Computed values

When gaseous HfCl2(NH3)⁻ (doublet, in loosely held pieces, anion of: amminedichlorohafnium) is calculated with ωB97X-D3(BJ), the Hf partial atomic charge (Hirshfeld) is -0.20 e, the minimum Hirshfeld atomic charge q(Cl) is -0.37 e, the Hirshfeld charge of the most positive chlorine atom is -0.35 e, the unpaired spin population on hafnium from Hirshfeld analysis is 0.98 and the Hirshfeld atomic spin population of each Cl is 0.01.